Calculated properties

When a C atom (in C2H6N; bonded to 3 H and N; one of 2 alike) of the adsorbed product of the step SiH(NMe2)3 → SiH(NMe2)2* + NMe2* on pristine TiN (100) facet (coverage 0.86 × 10¹⁴ cm⁻²) is calculated with r2SCAN on r2SCAN+rVV10 geometries (remark: the program warned about the relaxation's electronic state; the product may have lower forms), the ground-state QTAIM charge of C is 0.41 e.
When a C atom (bonded to 3 H and C; 3.8 Å above the adsorbate-free surface's top heavy atom) of intact adsorbed AlEt3 on clean Co(0001) (coverage 1.19 × 10¹⁴ cm⁻²) is calculated with r2SCAN on r2SCAN+rVV10 geometries (remark: partly dissociated, with a bond stretched by over 18%; at best metastable, as a reacted form is lower), the ground-state QTAIM charge of C is 0.01 e.